- isolated In adatom at a close-packed step edge of Cu(100): transition-state theory on r²SCAN+rVV10 (remark: this method missed its lab check on barriers) rate per path of hopping on the terrace (25 °C) 6.1e+07 s⁻¹, rate per path of hopping on the terrace (100 °C) 5e+08 s⁻¹, rate per path of hopping on the terrace (250 °C) 5.4e+09 s⁻¹, rate per path of hopping on the terrace (400 °C) 2e+10 s⁻¹
- a single Cu adatom at a B step (with a triangular microfacet) of Zr(0001): transition-state theory on PBEsol (remark: the same calculation in r2SCAN+rVV10 missed its lab check on barriers; only a scale, as the barrier is under 3 kT) rate per path of hopping on the terrace (25 °C) 3.8e+11 s⁻¹, rate per path of hopping on the terrace (100 °C) 5.2e+11 s⁻¹, rate per path of hopping on the terrace (250 °C) 7.4e+11 s⁻¹, rate per path of hopping on the terrace (400 °C) 9e+11 s⁻¹
- a single Mn adatom at a B step (with a triangular microfacet) of Rh(111): transition-state theory on PBEsol (remark: the same calculation in r2SCAN+rVV10 missed its lab check on barriers; only a scale, as the barrier is under 3 kT) rate per path of hopping on the terrace (400 °C) 2e+11 s⁻¹
- isolated Ru adatom at a close-packed step edge of Pt(100): transition-state theory on r²SCAN+rVV10 (remark: this method missed its lab check on barriers) rate per path of hopping on the terrace (25 °C) 4.8e-10 s⁻¹, rate per path of hopping on the terrace (100 °C) 1.2e-05 s⁻¹, rate per path of hopping on the terrace (250 °C) 1.2 s⁻¹, rate per path of hopping on the terrace (400 °C) 690 s⁻¹
- Al/Pd(111) (single adatom, B step, triangular microfacet): transition-state theory on r²SCAN+rVV10 with PBEsol's prefactor (remark: this method missed its lab check on barriers; the adatom is metastable, as it's lower once it enters or rearranges the surface; the slab's magnetism may be an artefact) rate per path of hopping on the terrace (25 °C) 4.6e+09 s⁻¹, rate per path of hopping on the terrace (100 °C) 1.8e+10 s⁻¹, rate per path of hopping on the terrace (250 °C) 8.5e+10 s⁻¹, rate per path of hopping on the terrace (400 °C) 2e+11 s⁻¹
- a single Zn adatom at an A step (with a square microfacet) of Ir(111): transition-state theory on RPBE with r²SCAN+rVV10's prefactor (remark: the same calculation in r2SCAN+rVV10 missed its lab check on barriers; only a scale, as the barrier is under 3 kT) rate per path of hopping on the terrace (250 °C) 2.4e+11 s⁻¹, rate per path of hopping on the terrace (400 °C) 3.8e+11 s⁻¹
- single Ti adatom at an A step (with a square microfacet) of Al(111): transition-state theory on r²SCAN+rVV10 (remark: this method missed its lab check on barriers; the adatom is metastable, as it's lower once it enters or rearranges the surface) rate per path of hopping on the terrace (25 °C) 1.5e+10 s⁻¹, rate per path of hopping on the terrace (100 °C) 4.4e+10 s⁻¹, rate per path of hopping on the terrace (250 °C) 1.5e+11 s⁻¹
- Al/Zn(0001) (single adatom, B step, triangular microfacet): transition-state theory on RPBE with r²SCAN+rVV10's prefactor (remark: the same calculation in r2SCAN+rVV10 missed its lab check on barriers; the adatom is metastable, as it's lower once it enters or rearranges the surface; probably depends on the cell's size; the prefactor is assumed, and may be tenfold off) rate per path of hopping on the terrace (25 °C) 6.9e+10 s⁻¹, rate per path of hopping on the terrace (100 °C) 1.5e+11 s⁻¹
- single Zn adatom at an A step (with a square microfacet) of Re(0001): transition-state theory on r²SCAN+rVV10 (remark: this method missed its lab check on barriers; only a scale, as the barrier is under 3 kT) rate per path of hopping on the terrace (250 °C) 1.2e+11 s⁻¹, rate per path of hopping on the terrace (400 °C) 2.3e+11 s⁻¹
- isolated Co adatom at a close-packed step edge of Ni(100): transition-state theory on r²SCAN+rVV10 with RPBE's prefactor (remark: this method missed its lab check on barriers) rate per path of hopping on the terrace (25 °C) 1.2 s⁻¹, rate per path of hopping on the terrace (100 °C) 410 s⁻¹, rate per path of hopping on the terrace (250 °C) 310000 s⁻¹, rate per path of hopping on the terrace (400 °C) 1.2e+07 s⁻¹